First-principles data

Within LDA, a two-dimensional crystal of Nb1 Sc1 Se4 [P2/m] (number of layers: 2) is found to have a computed band gap of 0.00 eV.
Within SevenNet-0 (machine-learned potential), Ga1 Li1 S2 (110) [I-42d] (6.0 Å thick film) is found to have a surface energy of 0.47 J/m².
Within r²SCAN+D3(BJ), V_Y^{×} in AuCu3-type YIn3 (In-rich limit, 32-atom supercell) (remark: doubtful) is found to have a defect formation energy of 0.49 eV.
ordered CuS0.5Se0.5 [P3m1] was studied in PBEsol, where its lattice constant a equals 3.796 Å and its lattice constant c equals 16.82 Å.